Computed values

Calculations on Sc4N3 (Pm-3m, cubic) with PET-MAD-S 1.6 (machine-learned potential) yield an E_form of -1.9 eV atom⁻¹. With HSE06, we obtain for ZnHg3S3Te (R3m, rhombohedral) an E_form of -0.4 eV atom⁻¹. With PBEsol, we obtain for Pb5Ge2Si3 (Imm2, orthorhombic) an E_form of 0.3 eV atom⁻¹. With PBEsol, we obtain for BiIrZr (F-43m, cubic) an E_form of -0.7 eV atom⁻¹.